DFT results

| compound | space group | functional | Debye temperature from elastic constants [K] |
|---|---|---|---|
| orthorhombic YBO₂S | Cmc2₁, no. 36 | PBEsol | 317.4 |
| monoclinic Mg₂PbGeP₂As₂ | C2, no. 5 | vdW-DF2 | 260.2 |
| CuNi2Si | P4/mmm | MACE-MPA-0 (machine-learned potential) | 465.1 |
| monoclinic Ge₆S₂Te₃Se | Cm, no. 8 | PBEsol | 264.4 |
| LiAg2Cu2 | Cmcm | PET-MAD-S 1.6 (machine-learned potential) | 290.0 |
| monoclinic IrRh₃Cu | Cm, no. 8 | PET-OMat-S (machine-learned potential) | 404.5 |
| Rb2AuCl | R-3m | PBEsol | 119.2 |
| orthorhombic SrYAgSeTe₂ | Cmcm, no. 63 | SevenNet-0 (machine-learned potential) | 177.1 |